Calculated properties

We ran r2SCAN meta-GGA on monoclinic Ga2O3 (β phase, C2/m) with a substitutional Ti density of 6.3×10²⁰/cm³ (1.67% of the Ga lattice sites) (q = 0 dopants repeated periodically, site bonded to 6 O, r2SCAN lattice constants of the undoped host) (remark: the same calculation in HSE06 missed its lab check; dopant states pin the Fermi level, so the carrier count is an estimate) and found that its Δm*_opt/m*_opt due to SOC (rigid-band undoped host, same electron count) is 0.0 %.
When In2O3 (Ia-3) with Se on 3.12% of the In sites (9.5×10²⁰ cm⁻³) (periodic array of neutral dopants, site beside 6 O, at the undoped r2SCAN lattice, site symmetry 1) is calculated with r2SCAN meta-GGA (remark: the same calculation in HSE06 missed its lab check; another form is close in energy, and other methods may prefer it), the Δm*_opt/m*_opt due to SOC (rigid-band undoped host, same electron count) is 0.0 %.
When bulk InAs (F-43m) in which 3.12% of the indium sites are occupied by calcium (impurity density 5.6×10²⁰ cm⁻³) (host at its undoped r2SCAN+rVV10 lattice constants, with regularly spaced neutral dopants) is calculated with r2SCAN meta-GGA (remark: the same calculation in HSE06 missed its lab check), the SOC-induced change in optical effective mass (undoped host, rigid bands, same hole concentration) is 24 %.
When GaAlAs2:C (P-4m2, [C] = 3.4×10²⁰ cm⁻³, 1.56% of As sites) (ordered alloy supercell, periodic charge-neutral doping, pristine r2SCAN lattice constants) is calculated with r2SCAN meta-GGA (remark: the same calculation in HSE06 missed its lab check), the SOC-induced change in optical effective mass (undoped host, rigid bands, same hole concentration) is 23 %.
When bulk ZnSe (F-43m) in which 3.12% of the zinc sites are occupied by sodium (impurity density 6.9×10²⁰ cm⁻³) (periodic charge-neutral doping, pristine r2SCAN lattice constants) is calculated with r2SCAN meta-GGA (remark: the same calculation in HSE06 missed its lab check), the SOC-induced change in optical effective mass (undoped host, rigid bands, same hole concentration) is 22 %.
We ran r2SCAN meta-GGA on ZnO:Br (P6₃mc) with [Br] = 5.9×10²⁰ cm⁻³ (1.39% of O sites) (periodic charge-neutral doping, pristine r2SCAN lattice constants) (remark: the same calculation in HSE06 missed its lab check) and found that its Δm*_opt/m*_opt due to SOC (rigid-band undoped host, same electron count) is 0.0 %.
We ran r2SCAN meta-GGA on bulk ZnSe (F-43m) in which 1.56% of the zinc sites are occupied by sodium (impurity density 3.4×10²⁰ cm⁻³) (periodic charge-neutral doping, pristine r2SCAN lattice constants) (remark: the same calculation in HSE06 missed its lab check) and found that its SOC-induced change in optical effective mass (undoped host, rigid bands, same hole concentration) is 15 %.
We ran r²SCAN on r²SCAN+rVV10 geometries on γ-InSe in space group R3m with Zn on 3.12% of its In sites, N(Zn) = 5.3×10²⁰ cm⁻³ (bulk layered crystal, periodic array of neutral dopants, site beside 3 Se and 1 In (in its layer's lower half, along z), at the undoped r2SCAN+rVV10 lattice, site symmetry 3m) (remark: the same calculation in HSE06 missed its lab check; another form is close in energy, and other methods may prefer it) and found that its SOC-induced change in optical effective mass (undoped host, rigid bands, same hole concentration) is 1 %.
We ran r2SCAN meta-GGA on ZnSe (F-43m) with P on 6.25% of the Se sites (1.4×10²¹ cm⁻³) (periodic array of neutral dopants, at the undoped r2SCAN lattice) (remark: the same calculation in HSE06 missed its lab check) and found that its SOC-induced change in optical effective mass (undoped host, rigid bands, same hole concentration) is 26 %.
We ran r2SCAN meta-GGA on bulk InSb (F-43m) in which 3.12% of the indium sites are occupied by germanium (impurity density 4.5×10²⁰ cm⁻³) (host at its undoped r2SCAN+rVV10 lattice constants, with regularly spaced neutral dopants) (remark: the same calculation in HSE06 missed its lab check) and found that its Δm*_opt/m*_opt due to SOC (rigid-band undoped host, same electron count) is -1 %.
When bulk AlAs (F-43m) in which 1.56% of the aluminum sites are occupied by magnesium (impurity density 3.4×10²⁰ cm⁻³) (periodic charge-neutral doping, pristine r2SCAN lattice constants) is calculated with r2SCAN meta-GGA (remark: the same calculation in HSE06 missed its lab check), the SOC-induced change in optical effective mass (undoped host, rigid bands, same hole concentration) is 24 %.
We ran r2SCAN meta-GGA on Si3Ge:As (P-4m2, [As] = 3.8×10²⁰ cm⁻³, 1.04% of Si sites) (chemically ordered alloy, neutral supercell dopants, site coordinated by 2 Si + 2 Ge, host r2SCAN lattice constants, mm2 site symmetry) (remark: the same calculation in HSE06 missed its lab check; another form is close in energy, and other methods may prefer it) and found that its Δm*_opt/m*_opt due to SOC (rigid-band undoped host, same electron count) is 0.0 %.
We ran r2SCAN meta-GGA on F_O-doped MgZnO2 (Pmc21) at 6.25% site fraction, 2.6×10²¹ F/cm³ (ordered alloy, periodic array of neutral dopants, site beside 2 Mg and 2 Zn, at the undoped r2SCAN lattice, site symmetry m) (remark: the same calculation in HSE06 missed its lab check; another form is close in energy, and other methods may prefer it) and found that its Δm*_opt/m*_opt due to SOC (rigid-band undoped host, same electron count) is 0.0 %.
We ran r2SCAN meta-GGA on BAs (F-43m) with Te on 6.25% of the As sites (2.3×10²¹ cm⁻³) (periodic array of neutral dopants, at the undoped r2SCAN lattice) (remark: the same calculation in HSE06 missed its lab check) and found that its Δm*_opt/m*_opt due to SOC (rigid-band undoped host, same electron count) is 0.0 %.
When wurtzite CdSe (P63mc) with an I-for-Se substitution level of 2.78%, 4.9×10²⁰ per cm³ (host at its undoped r2SCAN+rVV10 lattice constants, with regularly spaced neutral dopants) is calculated with r2SCAN meta-GGA (remark: the same calculation in HSE06 missed its lab check), the Δm*_opt/m*_opt due to SOC (rigid-band undoped host, same electron count) is 0.0 %.